CH$_3$OH on η2-CuAl(001) with mixed Al/Cu termination (cell axes ordered b < c < a) | r2SCAN+rVV10//rev-vdW-DF2 (remark: the same calculation in rev-vdW-DF2 missed its lab check) | chemisorption or physisorption energy (negative if bound) -1.09 eV | energy of formation from CH$_4$(g), H$_2$O(g) and H$_2$(g) 0.18 eV
Si(OEt)4 adsorbed on Ge(100)-(2×1), with one OH and one H on each dimer, and every OH on the same side of the row, coverage 0.78 per nm², intact | ωB97M-V//r2SCAN+rVV10 (remark: not checked against measurements) | E$_{slab}$+ads − E$_{slab}$ − E$_{ads}$,free -1.07 eV
SiH2Cl2 adsorbed on Si-terminated NiSi2(111) precovered with 15.6 Si per nm², 1.15 nm² cell | r2SCAN+rVV10//rev-vdW-DF2 (remark: the same calculation in rev-vdW-DF2 missed its lab check on clean surfaces) | chemisorption or physisorption energy (negative if bound) -0.32 eV | ΔΔE_ads vs. clean surface (positive = weaker binding) 0.04 eV
chd adsorbed on Ru(0001) precovered with 5.9 Cl per nm², 1.02 nm² cell, chd: 1,3-cyclohexadiene | RPBE//rev-vdW-DF2 (remark: the same calculation in rev-vdW-DF2 missed its lab check on clean surfaces) | chemisorption or physisorption energy (negative if bound) 1.00 eV | ΔΔE_ads vs. clean surface (positive = weaker binding) 1.72 eV